* O-precovered Mo(110) (θ = 0.5 ML, threefold hollows, 2×1 structure), reaction Ru(EtCp)2 → C14H17Ru* + H* (by C-H scission, on the surface's metal atoms; Ru(EtCp)2 = bis(ethylcyclopentadienyl)ruthenium) at a full inhibitor layer of (dimethylamino)trimethylsilane (bound by SiMe3(NMe2) → SiC3H9* + C2H6N*; 1.1 per nm²), less one molecule per cell,, 1.82 nm² periodic slab model: rev-vdW-DF2//r2SCAN+rVV10 (remark: not checked against measurements) transition-state energy (relative to the separated reactants) -0.13 eV, activation barrier (from the adsorbed state) 0.85 eV, shift of the transition-state energy by the inhibitor (inhibited less uninhibited surface, each at its best site) 0.10 eV, reaction energy (from the separated reactants to the adsorbed products) -0.91 eV
* pristine Ru(0001), reaction [C4H9S]* + Hf(MeCp)2Me2 → Me* + [C4H9S]Hf(MeCp)2Me (Hf(MeCp)2Me2 = dimethylbis(methylcyclopentadienyl)hafnium) at a full inhibitor layer of butanethiol (bound by BuSH → C4H9S* + ½ H2; 5.7 per nm²), less one molecule per cell,, 1.57 nm² periodic slab model: r2SCAN+rVV10 (remark: not checked against measurements; from a constrained structure, not a true saddle) transition-state energy (relative to the separated reactants) 3.82 eV, activation barrier (from the adsorbed state) 4.52 eV